- amorphous SiO2 surface with Si-CH3 species at an areal density of 4.1 nm⁻², C atom (in C4F5; bonded to 2 F and C, and to C of the surface) of reacted hexafluorobutadiene (split into C5H3F5 (with CH3 from the slab, with no bond to the surface) and F (on Si)), coverage 0.69 per nm²: HSE06 ΔSCF on r2SCAN+rVV10 geometries (remark: its lab check passed, but had no case like this; one small patch, and a learned potential made the glass; other products may be lower) C 1s core-level binding energy (CLBE, from the surface's pre-adsorption vacuum level, aligned to one measured peak) 295.92 eV